| Crystal | Space group | System | Method | Largest on-site spin moment [μ_B] |
|---|---|---|---|---|
| ScBi2FeO6 | R3 | +3% biaxial strain in the (0001) plane, other dimensions held | PBE0 | 4.200 |